DFT results

LiThFeH5 (Imm2) (gap: HSE06, wavelength: 589, thickness: 500) was studied in r2SCAN with independent particles and HSE06's gap, where its independent-particle electronic dielectric constant equals 9.09.
Rb2WNF5 (I4mm) (gap: HSE06, wavelength: 589, thickness: 500) was studied in r2SCAN with independent particles and HSE06's gap, where its independent-particle electronic dielectric constant equals 2.43.
Within r2SCAN with independent particles and HSE06's gap, YNbO4 (P2/c) (gap: HSE06, wavelength: 589, thickness: 500) is found to have an independent-particle electronic dielectric constant of 4.42.
RhTe6Cl3 (R-3c) (gap: HSE06, wavelength: 589, thickness: 500) was studied in r2SCAN+rVV10 with independent particles and HSE06's gap, where its independent-particle electronic dielectric constant equals 10.57.
La3BiS6 (P2_1/m) (gap: HSE06, wavelength: 589, thickness: 500) was studied in r2SCAN+rVV10 with independent particles and HSE06's gap, where its independent-particle electronic dielectric constant equals 8.22.
Ba2ScVO6 (Fm-3m) (gap: HSE06, wavelength: 589, thickness: 500) was studied in r2SCAN+rVV10 with independent particles and HSE06's gap, where its independent-particle electronic dielectric constant equals 5.53.
Ra3Cd2O3S2 (R3m) (gap: HSE06, wavelength: 589, thickness: 500) was studied in r2SCAN+rVV10 with independent particles and HSE06's gap, where its independent-particle electronic dielectric constant equals 4.47.
Within r2SCAN+rVV10 with independent particles and HSE06's gap, NaHS (P21/m) (gap: HSE06, wavelength: 589, thickness: 500) is found to have an independent-particle electronic dielectric constant of 3.31.